| Formula | Case | Functional | Remark | Result |
|---|---|---|---|---|
| Al-site Ta at the [1-10] symmetric tilt Σ3 (111) grain boundary in CsCl-type IrAl | Γ = 1/0.62 atoms/nm² | RPBE | not checked against measurements | energy change on moving the solute from a substitutional site in bulk IrAl to the most stable segregation site -2.01 eV |
| Al-site P at the commensurate IrAl(110)/TaN(0001) heterointerface, with TaN in the WC structure type and Ta-terminated | on the most loosely packed Al site, 1.14 nm²/solute, 9:16 matched surface cells, rotated 5.9°, TaN strained by -0.4%/-4.2% | r2SCAN | not checked against measurements; an idealized interface, with no sites tried inside the TaN | solute segregation energy, referenced to a substitutional site in bulk IrAl (negative values favour segregation) -1.91 eV |